{"formula": "cyclo-C(CH2)CCCCHCH adsorbed on Ru(10-15)", "xc": "optB88-vdW//rev-vdW-DF2", "remark": "the same calculation in rev-vdW-DF2 missed its lab check", "formation energy (against CH4(g) and H2(g)) [eV]": 6.67}
{"formula": "oxygen vacancy in amorphous InGaZnO4 (cooling rate 270 K/ps)", "case": "site-averaged, E_F at the CBM, relative to ½O2", "xc": "DFT-r2SCAN", "remark": "a learned potential made the glass; not checked against measurements", "formation energy (charge +2) [eV]": 3.06}
{"formula": "O at an interstitial site in amorphous In-Zn oxide (In:Zn = 1:1 at. ratio)", "case": "Fermi level at the CBM, chemical potential set by ½O2, site forming a peroxide-type O–O dimer in the 0 charge state, one atom with bond lengths of 2.12 Å to Zn and 2.19 Å to In, the other 2.25, 2.34 and 2.55 Å to In", "xc": "DFT-HSE06", "remark": "a learned potential made the glass; not checked against measurements, and a related check on crystals missed; one site in one model", "formation energy (charge 0) [eV]": 0.66}
{"formula": "Al(CH3)2 adsorbed on Al-terminated θ-CuAl2(001) precovered with 2.2 acac per nm²", "case": "1.83 nm² cell, acac: acetylacetonate", "xc": "r²SCAN+rVV10//rev-vdW-DF2", "remark": "the same calculation in rev-vdW-DF2 missed its lab check on clean surfaces; the surface itself rearranges; the layer has a lower arrangement that the search missed", "formation energy (against Al(s), CH4(g) and H2(g)) [eV]": 0.73}
{"formula": "CH2CCHCCH2/Mo(111)", "xc": "optB88-vdW//rev-vdW-DF2", "remark": "the same calculation in rev-vdW-DF2 missed its lab check", "formation energy (against CH4(g) and H2(g)) [eV]": 3.96}
{"formula": "CHCHCHCHCCHC adsorbed on Rh(111)", "xc": "RPBE//rev-vdW-DF2", "remark": "the same calculation in rev-vdW-DF2 missed its lab check", "formation energy (against CH4(g) and H2(g)) [eV]": 9.04}
{"formula": "Ir(cyclo[CCH2CH2CHCHCH2CH2CH])(acac) adsorbed on Ir(111)", "case": "acac: acetylacetonate", "xc": "rev-vdW-DF2", "remark": "this method missed its lab check", "formation energy (against Ir(s), CH4(g), H2O(g) and H2(g)) [eV]": 11.19}